First-principles data

Q: What does HSE06 ΔSCF on r2SCAN+rVV10 geometries give for a Cl atom (bonded to 2 F, and to O of the surface) of intact adsorbed ClF3 on hydroxylated anatase TiO2(001) slab with 4.7 terminally bound OH per nm² of surface (adsorbed at an areal density of 0.78/nm²) (remark: its lab check passed, but had no case like this; the real surface's full reconstruction is left out; partly dissociated, with a bond stretched by over 18%; less sure, as electrons probably drifted into a level that the hole pulls down; functionals disagree widely)?
A: The core-level Cl 2p3/2 binding energy (from the vacuum level of the adsorbate-free surface, calibrated to one measured line) is 209.73 eV.